We ran PBE+D4 on Al1 Ga1 In2 Sb4 (space group P3m1, trigonal) (remark: doubtful) and found that its density of states within about 0.4 eV of the Fermi energy is 0.046 states/eV per atom.
We ran GFN1-xTB (tight binding) on P substituting for Se (next to 3 Ti) in TiMoS2Se2 (space group P3m1) (1 in 8) (remark: doubtful: it relaxed to a cell whose proportions differ from the given one's by over 8%) and found that its density of states within about 0.4 eV of the Fermi energy is 0.516 states/eV per atom.
When the neutral iridium vacancy in Al2 Cu1 Ir1 (space group Pmmm, orthorhombic) (biaxially strained by -3% in the (100) plane, cell of 32 atoms) is calculated with optB88-vdW, the density of states within about 0.4 eV of the Fermi energy is 0.309 states/eV per atom.
When Ga4 N1 P3 (space group P-43m, cubic) is calculated with optB88-vdW (remark: doubtful), the density of states within about 0.4 eV of the Fermi energy is 0.044 states/eV per atom.